Computed values

Q: What does LDA give for half-Heusler ZrPdPb (space group F-43m) (remark: doubtful: the cell isn't fully relaxed)?
A: The longitudinal speed of sound in a polycrystal is 4.420 km/s, the transverse speed of sound in a polycrystal is 2.297 km/s and the elastic Debye temperature is 277.0 K.